Ti4Mo3WC4N4 (P3m1) was studied in PBE, where its mass density equals 7.759 g/cm3, its mean nearest-neighbour (NN) spacing equals 2.167 Å, its unit-cell edge length a equals 5.823 Å, its lattice parameter c equals 5.591 Å, its average distance from W to its 6 nearest neighbors equals 2.156 Å and its average distance from Mo to its 6 nearest neighbors equals 2.163 Å. pyrochlore yttrium zirconate was studied in PBE, where its mass density equals 5.344 g/cm3, its mean nearest-neighbour (NN) spacing equals 2.145 Å, its unit-cell edge length a equals 10.55 Å and its average distance from Zr to its 6 nearest neighbors equals 2.093 Å. Hf4Sn2SiGeO16 (Pmmm) was studied in PBE, where its mass density equals 7.726 g/cm3, its mean nearest-neighbour (NN) spacing equals 1.960 Å, its unit-cell edge length a equals 6.253 Å, its cell parameter along the b axis equals 6.693 Å, its lattice parameter c equals 6.717 Å and its average distance from Si to its 6 nearest neighbors equals 1.873 Å. Hf2SiGe3N8 (Cm) was studied in PBEsol, where its mass density equals 7.815 g/cm3, its mean nearest-neighbour (NN) spacing equals 1.935 Å, its unit-cell edge length a equals 10.28 Å, its cell parameter along the b axis equals 5.948 Å, its lattice parameter c equals 6.023 Å and its conventional unit cell angle β equals 124.4 deg. Si4GeC3 (Cm) was studied in PBEsol, where its mass density equals 3.654 g/cm3, its mean nearest-neighbour (NN) spacing equals 1.955 Å, its unit-cell edge length a equals 12.33 Å, its cell parameter along the b axis equals 3.182 Å, its lattice parameter c equals 5.773 Å and its conventional unit cell angle β equals 117.5 deg. Mg2SnGeO6 (R3) was studied in PBE, where its mass density equals 5.130 g/cm3, its mean nearest-neighbour (NN) spacing equals 1.977 Å, its unit-cell edge length a equals 5.181 Å, its lattice parameter c equals 14.04 Å, its average distance from Sn to its 6 nearest neighbors equals 2.094 Å and its average distance from Ge to its 6 nearest neighbors equals 1.950 Å. Within PBE, GaSc2AlO6 (R3) is found to have a mass density of 4.446 g/cm3, a mean nearest-neighbour (NN) spacing of 1.955 Å, a unit-cell edge length a of 5.171 Å, a lattice parameter c of 13.68 Å, an average distance from Al to its 6 nearest neighbors of 1.953 Å and an average distance from Sc to its 6 nearest neighbors of 2.136 Å. Within r2SCAN, Y3NbO7 (Cmcm) is found to have a mass density of 5.455 g/cm3, a mean nearest-neighbour (NN) spacing of 2.086 Å, a unit-cell edge length a of 10.54 Å, a cell parameter along the b axis of 7.298 Å, a lattice parameter c of 7.464 Å and an average distance from Y to its 7 nearest neighbors of 2.384 Å. Zr3CN2 (Immm) was studied in PBE, where its mass density equals 6.969 g/cm3, its mean nearest-neighbour (NN) spacing equals 2.308 Å, its unit-cell edge length a equals 3.280 Å, its cell parameter along the b axis equals 4.627 Å, its lattice parameter c equals 9.852 Å and its average distance from N to its 6 nearest neighbors equals 2.324 Å. Within PBE, MgSn3Ge2Si2N8 (P1) is found to have a mass density of 5.432 g/cm3, a mean nearest-neighbour (NN) spacing of 1.899 Å, a unit-cell edge length a of 5.160 Å, a cell parameter along the b axis of 5.571 Å, a lattice parameter c of 7.398 Å and an average distance from Mg to its 4 nearest neighbors of 2.292 Å. NaLiTa2O6 (R3) was studied in PBEsol, where its mass density equals 6.758 g/cm3, its mean nearest-neighbour (NN) spacing equals 1.981 Å, its unit-cell edge length a equals 5.278 Å, its lattice parameter c equals 14.90 Å and its average distance from Ta to its 3 nearest neighbors equals 1.914 Å. Within PBE, Be3La2AsP3 (P-6m2) is found to have a mass density of 3.838 g/cm3, a mean nearest-neighbour (NN) spacing of 2.340 Å, a unit-cell edge length a of 7.500 Å, a lattice parameter c of 4.199 Å, an average distance from P to its 2 nearest neighbors of 2.170 Å and an average distance from As to its 2 nearest neighbors of 2.129 Å. Within PBEsol, Al3In5P2As2Sb4 (Cm) is found to have a mass density of 4.966 g/cm3, a mean nearest-neighbour (NN) spacing of 2.554 Å, a unit-cell edge length a of 14.20 Å, a cell parameter along the b axis of 8.541 Å, a lattice parameter c of 10.28 Å and a conventional unit cell angle β of 133.5 deg. Within PBE, GaZn (Fmm2) is found to have a mass density of 6.190 g/cm3, a mean nearest-neighbour (NN) spacing of 2.481 Å and an average distance from Zn to its 7 nearest neighbors of 2.745 Å. AlGaP2 (P-4m2) was studied in PBEsol, where its mass density equals 3.246 g/cm3, its mean nearest-neighbour (NN) spacing equals 2.361 Å, its average distance from Ga to its 4 nearest neighbors equals 2.361 Å and its average distance from Al to its 4 nearest neighbors equals 2.363 Å. GaAl5Sb5As (Pmm2) was studied in r2SCAN, where its mass density equals 4.352 g/cm3, its mean nearest-neighbour (NN) spacing equals 2.603 Å, its unit-cell edge length a equals 4.308 Å, its cell parameter along the b axis equals 12.94 Å, its lattice parameter c equals 6.080 Å and its average distance from As to its 4 nearest neighbors equals 2.515 Å.